LC-ωPBE-D3(BJ)/SMD//B3LYP-D4 gives In–Sb bond cleavage in InCl2(H2O)-SbH2 (a cluster model of InSb) by HF in aqueous solution (3 addl. explicit H2O, 1 M etchant, alt. path (not lowest found), ligand association at the metal first) (remark: this method missed its lab check; the vibrations don't confirm a saddle; the metal has fewer neighbors than in many solids, so may react far more easily than its film; the metal may hold too few waters; ωB97M-V's barriers on metals are below measured ones) a Gibbs free energy barrier at 25 °C (largest rise from the reactants or any preceding minimum) of 96.5 kJ/mol.

r²SCAN-D4/SMD//B3LYP-D4 gives the aqueous cleavage of the Si-O bond of Si(OH)3-OAs(OH)2 (a cluster model of arsenic-doped oxide) by OH⁻ with N(CH3)4⁺ (3 more waters included explicitly, 1 mol dm⁻³ etchant with its components already associated, proceeds associatively) (remark: this method missed its lab check) a Gibbs free energy barrier at 25 °C (largest rise from the reactants or any preceding minimum) of 43.4 kJ/mol and a log10 k (Eyring, per bond, k in s⁻¹, 25 °C, 1 M preassociated etchant) of 5.2.

PBE0-D3(BJ)/SMD//B3LYP-D4 predicts that the oxidation of the Si-Si linkage in Si(SiH3)(OH)2-SiH3 (a molecular model of silicon) in aqueous media with H2O2 as the oxidant (1 M etchant, 6 extra explicit solvent waters, competing path to the lowest found, oxidation in multiple steps) (remark: this method missed its lab check) has a Gibbs free energy barrier at 25 °C (largest rise from the reactants or any preceding minimum) of 80.9 kJ/mol.

PBE0-D3(BJ)/SMD//B3LYP-D4 predicts that Hf–O bond cleavage by H3PO4 in the hafnium silicate cluster model HfF3-OSi(OH)3 in aqueous solution (3 addl. explicit H2O, 1 M etchant, alt. path (not lowest found), ligand association at the metal first) (remark: this method missed its lab check; the metal has fewer neighbors than in many solids, so may react far more easily than its film; the metal may hold too few waters; ωB97M-V's barriers on metals are below measured ones; forms with a further bridge, which can be much lower, were left out) has a Gibbs free energy barrier at 25 °C (largest rise from the reactants or any preceding minimum) of 46.1 kJ/mol.

r²SCAN-D4/SMD//B3LYP-D4 gives the aqueous cleavage of the Ge-O bond of Ge(SiH3)3-OH (a cluster model of SiGe) by water (3 further explicit waters, in pure water, an alternative to the lowest path found, associative path) (remark: this method missed its lab check) a Gibbs free energy barrier at 25 °C (largest rise from the reactants or any preceding minimum) of 101.7 kJ/mol.

PBE0-D3(BJ)/SMD//B3LYP-D4 gives the aqueous cleavage of the Ge-Ge bond of Ge(GeH3)(OH)F-GeH3 (a cluster model of germanium) by OH⁻ (3 further explicit waters, etchant at 1 mol/L, associative path) (remark: this method missed its lab check; ωB97M-V's barriers for Ge and SiGe are far above those from measured etch rates) a Gibbs free energy barrier at 25 °C (largest rise from the reactants or any preceding minimum) of 70.6 kJ/mol and a log10 of the per-bond transition state theory rate in s⁻¹ at 25 °C in 1 M etchant of 0.4.

PBE0-D3(BJ)/SMD//B3LYP-D4 gives the aqueous oxidation of the Si-Si bond of Si(SiH3)(SnH3)(OH)-SiH3 (a cluster model of SiGeSn) by H2O2 (3 further explicit waters, etchant at 1 mol/L, multistep oxidation) (remark: this method missed its lab check) a Gibbs free energy barrier at 25 °C (largest rise from the reactants or any preceding minimum) of 96.2 kJ/mol and a log10 of the per-bond transition state theory rate in s⁻¹ at 25 °C in 1 M etchant of -4.1.

r²SCAN-D4/SMD//B3LYP-D4 gives the aqueous cleavage of the Si-H bond of Si-H at a corner of a ten-atom cage cut from silicon and capped with H, as on a (111) face (a cluster model of silicon) by OH⁻ with N(CH3)4⁺ (with 3 extra waters treated explicitly, 1 mol L⁻¹ preassembled etchant, via an associative path other than the lowest path identified) (remark: this method missed its lab check) a Gibbs free energy barrier at 25 °C (largest rise from the reactants or any preceding minimum) of 77.4 kJ/mol.

ωB97M-V/SMD//B3LYP-D4 gives aqueous germanium–hydrogen bond oxidation in the GeH(SiH3)F–H cluster model of SiGe with H2O2 as the oxidant (explicit solvation by 3 further H2O, 1 mol/L etchant, a pathway other than the lowest identified, oxidation proceeding in one step) (remark: this method missed its lab check; probably too high, as this functional overestimates saddles with a long O-O bond; ωB97M-V's barriers for Ge and SiGe are far above those from measured etch rates) a Gibbs free energy barrier at 25 °C (largest rise from the reactants or any preceding minimum) of 146.4 kJ/mol.

LC-ωPBE-D3(BJ)/SMD//B3LYP-D4 gives the Si–O bond-breaking reaction of the OH⁻ anion with the silylated oxide or low-κ film model cluster SiH(CH3)2-OSiH3 in water (associative pathway, 3 additional explicit waters, etchant concentration 1 mol/L) (remark: this method missed its lab check) a Gibbs free energy barrier at 25 °C (largest rise from the reactants or any preceding minimum) of 63.0 kJ/mol and a log10 of the per-bond transition state theory rate in s⁻¹ at 25 °C in 1 M etchant of 1.8.

LC-ωPBE-D3(BJ)/SMD//B3LYP-D4 predicts that F⁻ attack on a SiF3-OSiH3 cluster representing SiO2 with Si–O bond rupture in aqueous medium (associative pathway, 2 additional explicit waters, etchant concentration 1 mol/L) (remark: this method missed its lab check) has a Gibbs free energy barrier at 25 °C (largest rise from the reactants or any preceding minimum) of 43.8 kJ/mol and a log10 of the per-bond transition state theory rate in s⁻¹ at 25 °C in 1 M etchant of 5.1.

PBE0-D3(BJ)/SMD//B3LYP-D4 predicts that Ge–O bond cleavage in Ge(SiH3)3-OH (a cluster model of SiGe) by H3PO4 in aqueous solution (3 extra explicit H2O, [etchant] = 1 M, direct route, no adduct) (remark: this method missed its lab check) has a Gibbs free energy barrier at 25 °C (largest rise from the reactants or any preceding minimum) of 49.4 kJ/mol and a log10 of the per-bond transition state theory rate in s⁻¹ at 25 °C in 1 M etchant of 4.1.

PBE0-D3(BJ)/SMD//B3LYP-D4 predicts that the aqueous cleavage of the Ge-Si bond of Ge(SiH3)(OH)2-SiH3 (a cluster model of SiGe) by OH⁻ (1 further explicit water, etchant at 1 mol/L, associative path) (remark: this method missed its lab check; with so few waters the barrier may be far off; ωB97M-V's barriers for Ge and SiGe are far above those from measured etch rates) has a Gibbs free energy barrier at 25 °C (largest rise from the reactants or any preceding minimum) of 65.0 kJ/mol and a log10 of the per-bond transition state theory rate in s⁻¹ at 25 °C in 1 M etchant of 1.4.

r²SCAN-D4/SMD//B3LYP-D4 predicts that hydrolytic cleavage of the silicon–nitrogen bond of the SiCN model compound SiF3-NHSi(CH3)3 by H2O in an aqueous medium (pure water, 3 explicit water molecules added, via the associative pathway) (remark: this method missed its lab check; rough, as its top isn't a saddle; ωB97M-V's Si-N barriers are far below those from measured etch rates) has a Gibbs free energy barrier at 25 °C (largest rise from the reactants or any preceding minimum) of 25.2 kJ/mol and a log10 of the per-bond transition state theory rate in s⁻¹ at 25 °C in pure H2O of 8.4.

ωB97M-V/SMD//B3LYP-D4 predicts that Si-N bond scission by aqueous H3PO4 in SiF3-NHSiF3 (a model cluster for Si3N4) (associative pathway, 3 additional explicit waters, etchant concentration 1 mol/L) (remark: this method missed its lab check; ωB97M-V's Si-N barriers are far below those from measured etch rates) has a Gibbs free energy barrier at 25 °C (largest rise from the reactants or any preceding minimum) of 43.5 kJ/mol and a log10 of the per-bond transition state theory rate in s⁻¹ at 25 °C in 1 M etchant of 5.2.

PBE0-D3(BJ)/SMD//B3LYP-D4 gives the oxidation by aqueous H2O2 plus HF of the Si-Si back bond of Si(OH)F-Si on an edge of an H-capped Si10 cluster ((100) model) (stepwise oxidation by 1 molar preassociated etchant with 3 added explicit waters) (remark: this method missed its lab check) a Gibbs free energy barrier at 25 °C (largest rise from the reactants or any preceding minimum) of 54.7 kJ/mol and a log10 k (Eyring, per bond, k in s⁻¹, 25 °C, 1 M preassociated etchant) of 3.2.